Simulation summary

CuBC4N4 in P-43m, no. 215, vanadium-on-Cu substitution, site fraction 1/4 | GGA-PBEsol | net spin magnetization integrated over the cell: 4 μB
Nb2MoSe2Te4 in P3m1, no. 156 | r2SCAN+rVV10 | a-axis length: 3.538 Å | lattice constant c: 21.33 Å